DFT results

tetragonal Hf-Ti-Zn compound HfTiZn (I4mm) | r²SCAN | density: 9.07 g/cm³ | energy above competing phases: 15 meV/atom | cohesive energy: 4.35 eV/atom | states at Fermi level: 0.82 per eV per atom
SrCd (Pm-3m), no spin | r²SCAN | formation energy: -0.3 eV per atom